DFT results

Q: What does HSE06 give for Ba2CaRuFe2O9 in #164 (remark: doubtful: it includes the strain energy of another functional's geometry)?
A: The energy of mixing from Ba3RuFe2O9 and Ca3RuFe2O9 in the P-3m1 structure is 8.177 meV/atom.

Q: What does LDA give for tellurium-site bismuth (Bi_{Te}) (site 5 of 5) in ordered ZnSe0.375Te0.625 in #8 (20% Bi doping)?
A: The calculated gap between filled and empty levels is 0.000 eV.

Task: estimate the r2SCAN+SOC result for the (10-10) surface of Ca3Au2AgIn3 in P-62m (20.5 Å film).
Answer: work function 3.18 eV

Task: estimate the HSE06 result for the (11-20) facet of Pb2O3 in #148 (11.5-Å-thick slab).
Answer: ionization potential 6.49 eV

Q: What does r2SCAN give for LuTaN2O in #69?
A: The formation energy is -2.08 eV per atom.

Task: estimate the HSE06 result for manganese-site iron (Fe_{Mn}) in YMnCrSi2 in #119 (sublattice concentration 1/5).
Answer: largest spin moment on one atom 4.026 μB

Q: What does rSCAN give for gallium-site zirconium (Zr_{Ga}) in alpha-AgGaO2 in #166 (sublattice concentration 1/7) (remark: doubtful: it includes the strain energy of another functional's geometry)?
A: The substitution energy is -2.93 eV.

Q: What does r2SCAN give for nickel-site copper (Cu_{Ni}) in WNiAl2 in #225 (sublattice concentration 1/8)?
A: The substitution energy is 0.60 eV.